First-principles data

C1 Hf3 N3 W1 in P4mm, #99 was studied in DFT (PBE), where its formation energy equals -1.1 eV per atom. Within DFT (PBEsol), LaGaO3 in Pm-3m (remark: without LO-TO splitting) is found to have a highest zone-center phonon frequency of 658 cm⁻¹. Ag1 Ni1 Ta1 Zn1 in P4mm, #99 (at 8 GPa) was studied in revPBE, where its theoretical band gap equals 0.0 eV. Within DFT (PBE), PbSi2C3 in Imm2 (+2.4% uniaxial strain along [010]) is found to have a mean electron effective mass of 0.29 electron masses.